Simulation summary

| crystal | symmetry | method | calculated bandgap [eV] |
|---|---|---|---|
| YMgRh4Sb2 | #166 | r2SCAN meta-GGA | 0.00 |
| Tl2Cr2SnSe6 | #12 | HSE06 hybrid DFT | 0.78 |
| TlCeTeS | #160 | HSE06 hybrid DFT | 1.95 |
| Ag6BiF12 | P-1 | HSE06 hybrid DFT | 0.99 |
| Cm4O3Br4 | Pmm2 | HSE06 hybrid DFT | 1.18 |
| CaPdCuGa | #160 | r2SCAN meta-GGA | 0.00 |
| LaY2As3 | Immm | HSE06 hybrid DFT | 0.00 |
| HgIn2Cl2 | #11 | HSE06 hybrid DFT | 0.00 |
| Cu3GaF8 | C2 | HSE06 hybrid DFT | 0.00 |
| CsRb3K2As2 | #156 | r2SCAN+rVV10 | 0.30 |
| La2Ti3O9 | #2 | HSE06 hybrid DFT | 4.24 |
| KSbF5 | #8 | HSE06 hybrid DFT | 4.71 |